Computed values

Within HSE06 on r2SCAN+rVV10 geometries, ML WS₂ atop polar ML CuInP₂S₆ (2×2 stacked on 1×1, lattice mismatch accommodated by straining the polar layer, polarized away from WS₂ with its Cu on the far side) (remark: not checked against measurements) is found to have a computed band gap of 1.32 eV.

Within HSE06, a lanthanum-site vacancy in rhombohedral LAO (ground-state configuration in each charge state) (remark: rough, as the host's stress is far from linear; the supercell may bias an open shell's anisotropy; not checked against measurements) is found to have a transition level above the valence band top at a hydrostatic volume change of -1.5% (-2/-3) of 0.791 eV, a transition level above the valence band top at a hydrostatic volume change of +1.5% (-2/-3) of 0.790 eV, a transition level above the valence band top at +2% biaxial strain in the (001) plane (-2/-3) of 0.722 eV and a transition level above the valence band top at -1% strain under uniaxial stress along [100] in the most favourable orientation (-2/-3) of 0.725 eV.

A carbon atom occupying an oxygen lattice site neighboring copper at an interstitial site in alpha-quartz silicon dioxide in P3₂21, No. 154 (charge state -1) was studied in r²SCAN (remark: such values missed their lab check), where its initial-state O 1s binding-energy shift from the perfect crystal (one atom 4.8 Å from the defect's centre) equals -0.99 eV and its initial-state O 1s binding-energy shift from the perfect crystal (one atom 5.5 Å from the defect's centre) equals -1.07 eV.

Within r2SCAN+rVV10//rev-vdW-DF2, the reaction CCHCCO* → CCHC* + CO* on Ru(10-11) (remark: not checked against measurements) is found to have a reaction energy (each species adsorbed separately) of -0.90 eV.